At the r2SCAN+rVV10 level, the reaction Al-O-H* + SiH(NMe2)3 → Al-O-SiH(NMe2)2* + HNMe2 (next cycle's ligand exchange; following O-H* + AlMe3 → O-AlMe2* + CH4 and then O-AlMe2* + H2O → O-AlMe(OH)* + CH4 and then O-AlMe(OH)* + H2O → O-Al(OH)2* + CH4; the grafted Al is bonded to one O and one OH of the surface) on OH-terminated α-cristobalite SiO2(101) with 4.9 OH nm⁻² as single silanols (in-plane supercell area of 1.63 nm²) (remark: not checked against measurements; the starting surface has a lower form) shows a ΔE_ads of the pre-reaction complex (negative when bound) of -1.10 eV, an energy of the separated products relative to the separated reactants of -0.94 eV, an energy of the separated products relative to the separated reactants for the best site identified of -1.49 eV, a reaction energy ΔE from non-interacting reactants to adsorbed products, desorption not included of -1.41 eV and a ΔE for desorption of the volatile product of 0.48 eV.

At the rev-vdW-DF2 level, the dissociation of adsorbed HCHO into adsorbed CH2 and O on Mo(110) with 1.7 preadsorbed ethylbenzene molecules per nm² (1.75 nm² cell, PhEt: ethylbenzene) (remark: this method missed its lab check on clean surfaces' barriers; the search may have missed a lower arrangement of the layer) shows an Ea from the adsorbed reactant of 0.44 eV and an Ea,rev (from separately adsorbed products) of 2.05 eV.

According to ωB97X-D3(BJ), Ni(acac)2(g) + HI(g) → Ni(acac)I(g) + Hacac(g) (Hacac: acetylacetone (enol), acac: acetylacetonate) (remark: a ground state's spin is unsure) has a ΔrS(298 K, 1 bar) of 40.7 J/(mol K) and a reaction zero-point energy change ΔE_ZPE of 14.2 kJ mol⁻¹.

At the DFT-PBEsol level, an individual Ti adatom on Rh(111) at +1.5% (tensile) in-plane biaxial strain shows a d_min(adatom–Rh) at the saddle point of the lowest-energy hopping path of 2.19 Å, a vertical distance above the clean surface's outermost atom at the saddle of the minimum-barrier hop of 1.65 Å, a Bader charge at the transition state of the lowest-barrier hop of 1.14 e and a Hirshfeld spin moment (absolute value) of the diffusing adatom at the top of the lowest hopping barrier of 0.00 Bohr magnetons.

According to BEEF-vdW on rev-vdW-DF2 geometries, an ordered monolayer of the carboxylic acid C7H5F9O2 (R-COOH → RCOO* + H*, R = 1H,1H,2H,2H-perfluorohexyl, H* on a surface anion) on anatase-type TiO2 with a clean exposed (101) plane (3.45 molecules per square nanometre, with 2 in the computational cell) (remark: not checked against measurements) has a grafting energy per molecule from the vapour onto the ungrafted surface (favourable when negative) of -1.36 eV.

According to r2SCAN+rVV10//rev-vdW-DF2, decomposition of adsorbed Al(CH3)Cl to adsorbed AlCl and adsorbed CH3 on Al/Ru-terminated RuAl(110) (remark: the same calculation in rev-vdW-DF2 missed its lab check; the slab's lower magnetic state isn't used) has an Ea from the adsorbed reactant of 0.13 eV.

At the RPBE//r2SCAN+rVV10 level, the etch step *RuBr + *Br → RuBr2(g) (the Ru is an adatom, and takes Br from the terrace) on Ru(10-10) whose terrace holds 1.1 Br atoms per nm² (surface area of 0.92 nm² per cell) (remark: not checked against measurements; a structure isn't fully relaxed; its electronic state is in doubt; r2SCAN+rVV10's magnetism here may be an artefact) shows a reaction energy to the adsorbed products, before desorption of 0.03 eV.

At the r2SCAN + transition-state theory with a kT/h prefactor level, an O vacancy near the interface of SiO2 on Si(001) (model 3) (0.9 Å into the Si from interface 1, total charge 0, reaction: Si-Si + H2O → Si-OH + H-Si) (remark: one path at one site in one model; the bonds that change differ from those named; the reactants have a lower arrangement; not checked against measurements) shows a log10(kf/s⁻¹) with zero-point energy correction at 125 °C of 9.4 and a log10(kf/s⁻¹) with zero-point energy correction at 400 °C of 11.1.

According to ωB97M-V/C-PCM//B3LYP-D4, the reaction Si(SiH3)F2-SiH3 + HF2⁻ (Si-Si cleavage, aqueous, Si cluster model) (no further explicit solvent waters, etchant at 1 M, associative pathway) (remark: this method missed its lab check; no saddle was found, so a constrained structure stands in for it; in ωB97M-V/SMD it lies below a neighboring minimum, so is no barrier from that side; with so few waters the separated reactants lie too high, so the etchant seems too reactive) has an activation free energy from the separated reactants to the first transition state (Si–F bond formation) at 25 °C of 20.5 kJ mol⁻¹.

According to rev-vdW-DF2, C2H2* → 2 CH* on Al-terminated NiAl(100) (remark: this method missed its lab check) has an Ea from the adsorbed reactant of 1.95 eV and an energy of the activated complex relative to the reactant in the gas phase of -1.16 eV.

At the DFT-r2SCAN level, In_Si point defect close to the interface of amorphous SiO2 on amorphous InGaZnO4 (2.1 Å deep in the a-SiO2 layer measured from interface 1, bonded to 4 O) (remark: one site in one model; includes a wider rearrangement of the stack; involves a charge at which the stack's own anions bond to each other; not converged with the cell's size; its depth differs with its charge; the same calculation in HSE06 missed its lab check) shows a U_eff = E(q+1) + E(q−1) − 2E(q) at q = 0 of -0.01 eV.

According to r2SCAN molecular dynamics, the recoil ejection of Al(NH2) from the surface of AlN(0001) surface with NH2 on 75 % of the outermost Al atoms and NH3 on the remaining 25 % (Al(NH2) launched as a whole with 13.92 eV along the outward normal, its Al having 3 bonds to surface N and lying 2.42 Å below the outermost atom, 1.00 nm² surface cell, T = 0 K, single trajectory) (remark: may be off, as the trajectory didn't conserve energy well) has a net potential-energy increase ΔEp after 104.88 fs of 11.54 eV, a net potential-energy increase ΔEp after 158.88 fs of 11.00 eV, a net potential-energy increase ΔEp after 205.38 fs of 11.19 eV, a net potential-energy increase ΔEp after 238.38 fs of 11.16 eV, a net potential-energy increase ΔEp after 278.69 fs of 10.52 eV and a net potential-energy increase ΔEp after 327.78 fs of 11.48 eV.

At the DD-PBE0 on HSE06 geometries level, the indium-copper pair (In_Hf–Cu_i) in baddeleyite-type HfO2 (spin-1/2 center with charge +1 and roughly C1 symmetry) shows a total spin population on the Cu atoms of 0.64 electrons, a total spin population on the Hf atoms of 0.00 electrons, a total spin population on the In atoms of 0.00 electrons and a total spin population on the O atoms of 0.37 electrons.

At the r2SCAN molecular dynamics level, one impact of a neutral 5 eV Cl atom on pristine amorphous InGaZnO4 surface (θi = 0°, aimed at a spot 0.1 Å from the highest-lying In atom, trajectory line 1.69 Å from O lying at the top and 0.10 Å from In lying 1.2 Å below the top, T = 0 K, depth counted down from the host's highest atom, negative above it) (remark: one trajectory, not a mean; a learned potential made the glass) shows a depth of the incident particle at 1.3 fs of -2.93 Å, a depth of the incident particle at 13.1 fs of -2.30 Å, a depth of the incident particle at 24.6 fs of -1.67 Å, a depth of the incident particle at 36.4 fs of -1.04 Å, a depth of the incident particle at 47.5 fs of -0.66 Å and a depth of the incident particle at 64.3 fs of -0.93 Å.

At the PBEsol ΔSCF on r2SCAN+rVV10 geometries level, a C atom (bonded to 3 H and C; one of 4 alike) of intact adsorbed Si(OEt)4 on ZrO2(-111) (monoclinic, hydroxylated, bridging OH at 4.5 nm⁻²) (adsorption density 0.75 nm⁻²) (remark: its lab check passed, but had no case like this; a bond of the surface opens) shows a binding energy Eb of the carbon 1s level with respect to the vacuum level of the surface without adsorbates (calibrated to one measured line) of 289.93 eV.

According to HSE06 on r2SCAN geometries, a Zn atom (bonded to 3 O; 3.69 Å from the defect) at interstitial H (charge -1; as a hydroxyl; nearest metals Ga at 2.4 Å, Ga at 2.6 Å, Ga at 2.8 Å, Ga at 2.9 Å and Ga at 3.1 Å) in amorphous gallium zinc oxide with an atomic Ga:Zn ratio of 2:1 (remark: such values missed their lab check; a learned potential made the glass; metals trap two of the electrons) has a ⁶⁷Zn quadrupole coupling constant (C_Q) of 50.9 MHz.

According to DFT-r2SCAN, the substitutional Mn-Si pair (both on Cu sites) in Cu [Fm-3m] (3.59 Å pair in a 108-site cell, parent sites 3.57 Å apart, 4 host atoms common to both first shells) has a Mn site moment, m(Mn) of 3.94 Bohr magnetons and a Si site moment, m(Si) of 0.00 Bohr magnetons.

According to r2SCAN+rVV10//rev-vdW-DF2, Rh(CH2CHCH2)(CO)2* → Rh(CH2CHCH)(CO)2* + H* (MnP-type RhSi(011), b < a < c, Si-terminated, precovered with 12.6 Si nm⁻²) (in-plane cell area 1.58 nm²) (remark: the same calculation in rev-vdW-DF2 missed its lab check on clean surfaces' barriers; the surface itself rearranges; the search may have missed a lower arrangement of the layer; it binds differently on the clean surface) has a change in transition-state energy from the clean surface, with both energies relative to the gas of 0.70 eV.

At the HSE06 on r2SCAN geometries level, a Ga atom (bonded to 4 O; 2.29 Å from the defect) at interstitial H (charge -1; as H on metal; nearest metals In at 1.8 Å, Ga at 1.9 Å, Ga at 2.3 Å, In at 2.6 Å and Ga at 3.7 Å) in amorphous InGaZnO_x (In/Ga/Zn molar ratio 3/2/1) (remark: such values missed their lab check; a learned potential made the glass; usually not the lowest form at this charge; includes a lasting rearrangement of the glass) shows a NQCC C_Q for Ga-71 of 19.2 MHz.

According to DFT-r2SCAN, an O atom (bonded to 3 In and 1 Ga; 3.24 Å from the defect) at an O vacancy holding one H (charge -1; as H on metal; the missing O was bonded to 2 In and 2 Ga; nearest metals Ga at 1.9 Å, In at 2.1 Å, In at 2.2 Å, Ga at 2.3 Å and Ga at 3.6 Å) in amorphous indium gallium oxide with an atomic In:Ga ratio of 1:1 (remark: such values missed their lab check; a learned potential made the glass; metals trap two of the electrons, and in HSE06 such forms are almost never as stable as charge +1) has a ¹⁷O quadrupole coupling constant (C_Q) of -3.92 MHz and an asymmetry ηQ of the quadrupole coupling tensor of 0.84.

According to LAK on r2SCAN geometries, a Ga atom (bonded to 4 O at 1.81 to 1.89 Å) in Ga2O3 with an amorphous structure (pristine, quenched model 7) (remark: such values missed their lab check; a learned potential made the glass) has a NQCC C_Q for Ga-71 of 20.4 MHz.

According to DFT-r2SCAN, a two-Si-backed N dangling-bond trap near the Si3N4-on-Si(001) interface (3.0 Å into the amorphous Si3N4 from interface 1, total charge 0, reaction: N-H + H′2 → N-H′ + HH′) (remark: one path at one site in one model; the products have a lower arrangement; not checked against measurements) has a final-state energy EFS measured from the neutral passivated site and gas-phase H2 at infinite separation of 0.72 eV.

At the optB88-vdW//rev-vdW-DF2 level, N2 adsorbed on Ir(111) precovered with 2.9 PF3 per nm² (1.03 nm² cell) (remark: the same calculation in rev-vdW-DF2 missed its lab check on clean surfaces) shows an adsorption energy E_ads (negative = bound) of -0.63 eV and a change in E_ads with respect to the pristine surface (positive = less strongly bound) of -0.03 eV.

According to DFT (LDA), Pca2₁ HfO2 with 6.25% Sc on cation sites, compensated by vacancies on 1.56% of O sites ((111) film, +2% biaxial strain, one Hf30Sc2O63 SQS, lowest-barrier unconstrained switching path found, 32 f.u.) (remark: not checked against measurements; the path passes a structure below both polar states) has a polarisation switching barrier of 22.3 meV per formula unit.

At the r2SCAN+rVV10//rev-vdW-DF2 level, the elementary step *SiBrN(CH3)2 → *SiN(CH3)2 + *Br on the Si/Ti-terminated (131) facet of TiSi2 (C54 structure, a < b < c) (remark: the same calculation in rev-vdW-DF2 missed its lab check; a pose with a barely broken bond is lower; an earlier saddle may be higher) shows an Ea from the adsorbed reactant of 0.28 eV.

At the r2SCAN on HSE06 geometries level, substitutional beryllium on the carbon site (Be_C) in 4H-SiC (4H polytype, charge +3, spin 1/2, on the quasi-cubic site of C, about C1 symmetry, nucleus: C with 1 Be at 1.83 Å and 4 Si at 1.89 to 1.95 Å, 4.94 Å from the atom with the most spin) (remark: in a test radical the isotropic part was over 25% off the all-electron value) shows an isotropic ¹³C hyperfine coupling constant of 41.4 MHz and an anisotropic ¹³C HFC A_aniso (A∥ = A_iso + 2A_aniso) of 6.75 MHz.

At the r2SCAN on HSE06 geometries level, the aluminum-antimony pair (Al_Sn–Sb_Sn) in tetragonal rutile SnO2 (charge +1, spin 1/2, about C1 symmetry, nucleus: Sn with 6 O at 2.06 to 2.10 Å, 4.85 Å from the atom with the most spin) (remark: the isotropic part lacks core polarization) shows an isotropic component of the tin-119 hyperfine tensor of 22.7 MHz and an A_dip(¹¹⁹Sn) (A∥ = A_iso + 2A_dip) of -0.59 MHz.

According to HSE06 ΔSCF on r2SCAN+rVV10 geometries, an Al atom (in C2H6Al; bonded to 2 C, and to Br of the surface) of reacted AlMe3 (split into C2H6AlBr (with Br from the slab, with no bond to the surface) and CH3 (on Si)) on Br-terminated Si(100)-(2×1) (one Br per dimer atom) (adsorption density 0.85 nm⁻²) (remark: not checked against measurements; other products may be lower) has an Al 2p3/2 XPS binding energy relative to that of Al with 3 C neighbours in trimethylaluminium vapour of -0.13 eV.

According to harmonic transition-state theory on RPBE//rev-vdW-DF2, CH3CHCHC* → CH2CHCHC* + H* on Pt(111) (remark: the barrier may be too low, as DFT didn't follow the whole path) has a log10(kf/s⁻¹) at 200 °C of 6.7, a log10(kf/s⁻¹) at 300 °C of 7.9, a log10(kf/s⁻¹) at 400 °C of 8.7 and a log10(k_rev/s⁻¹) at 300 °C, per site at unit coverages of 8.8.

According to DFT-r2SCAN, vacancy-assisted silver migration in MoC [P-6m2] (on the Mo sublattice, in a pair with one Mo vacancy) (remark: this method missed its lab check) has a Q at fixed vacancy concentration of 2.43 eV.

According to PBEsol on r2SCAN geometries, substitutional scandium on the copper site (Sc_Cu) in CuAl2 [I4/mcm] (remark: not checked against measurements) has a dissolution energy of Sc with elemental bulk Sc and Cu as reference states of 1.57 eV.

At the binary-encounter-Bethe (BEB) theory on G0W0 levels//ωB97X-D3(BJ) level, gaseous C2HF3 (name: trifluoroethylene) (remark: not checked against measurements) shows a ⟨σ_ion v⟩ for Maxwellian electrons at kT_e = 2 eV of 6.4e-17 m³/s, a ⟨σ_ion v⟩ for Maxwellian electrons at kT_e = 3 eV of 6e-16 m³/s, a ⟨σ_ion v⟩ for Maxwellian electrons at kT_e = 5 eV of 4.8e-15 m³/s and a ⟨σ_ion v⟩ for Maxwellian electrons at kT_e = 10 eV of 3.3e-14 m³/s.